{"formula": "RuMo6Ti", "sg": "P4/mmm, #123", "xc": "r²SCAN", "E_form [eV per atom]": 0.02}